When SrHe2TiF6 (Fm-3m) is calculated with HSE06, the calculated electronic band gap is 7.22 eV.
When Hf$_2$WCu (No. 123) is calculated with HSE06, the calculated electronic band gap is 0.00 eV.
When MgCd$_2$Te$_3$ (No. 9) is calculated with PBEsol, the calculated electronic band gap is 1.21 eV.
We ran HSE06+D3(BJ) on H$_3$BOF$_4$ (No. 2) (at 1.5 GPa) and found that its calculated electronic band gap is 10.41 eV.